Calculated properties

InSb2Te4 (space group R-3m, #166), wavelength: 633, thickness: 10
functional: r²SCAN+rVV10, for the best-conducting or the mean polarisation
remark: above a zero of ε1 at 0.41 eV that is too damped to count
lowest plasmon excitation energy (polarization-averaged or polarized along the best-conducting direction): 15.70 eV

SrMnGe2O6 (space group C2/c)
functional: r²SCAN+U
G: 49 GPa
modulus of elasticity: 126 GPa